First-principles data

hafnium silicate (space group I4_1/amd), interstitial tantalum (Ta_{i}) diffusion, path: the lowest for long-range travel along one line, charge +2 by r2SCAN (remark: a rival form or path lies close; the supercell may bias an open shell's anisotropy; not checked against measurements) -> migration barrier at a hydrostatic volume change of -1.5% 0.273 eV, migration barrier at a hydrostatic volume change of +1.5% 0.228 eV, migration barrier at -2% biaxial strain in the (001) plane 0.463 eV, migration barrier at -1% strain under uniaxial stress along [100] in the most favourable orientation 0.401 eV, migration barrier at +1% strain under uniaxial stress along [100] in the most favourable orientation 0.279 eV
sinoite (disilicon dinitride oxide), interstitial phosphorus (P_{i}) diffusion, path: the lowest for long-range travel along one line, charge +1 by r2SCAN (remark: not checked against measurements) -> migration barrier at a hydrostatic volume change of -1.5% 0.929 eV, migration barrier at a hydrostatic volume change of +1.5% 0.964 eV, migration barrier at -2% biaxial strain in the (001) plane 0.900 eV, migration barrier at +2% biaxial strain in the (001) plane 0.944 eV, migration barrier at -1% strain under uniaxial stress along [100] 0.929 eV, migration barrier at +1% strain under uniaxial stress along [100] 0.969 eV
cubic boron nitride, migration of the Zr_{B}–V_{B} pair, path: the lowest for long-range travel, charge -2 by r2SCAN (remark: not checked against measurements) -> migration barrier at a hydrostatic volume change of -1.5% 5.199 eV, migration barrier at a hydrostatic volume change of +1.5% 5.099 eV, migration barrier at -2% biaxial strain in the (001) plane in the most favourable orientation 5.356 eV, migration barrier at +2% biaxial strain in the (001) plane in the most favourable orientation 5.025 eV, migration barrier at -1% strain under uniaxial stress along [110] in the most favourable orientation 5.216 eV, migration barrier at +1% strain under uniaxial stress along [110] in the most favourable orientation 5.046 eV